Calculated properties

Crystal; Theory; Remark; Reaction energy with each species adsorbed separately [eV]
reaction IrF6* + AlCl2* → IrF5* + AlCl2F* on the Al/Ir-terminated IrAl(110) surface; rev-vdW-DF2; "this method puts whole depositions too far uphill; the surface itself rearranges"; -2.84